Simulation summary

We ran PBE+U on Gd3RuIr in P63/m and found that its net magnetic moment is 4.39 μB per atom.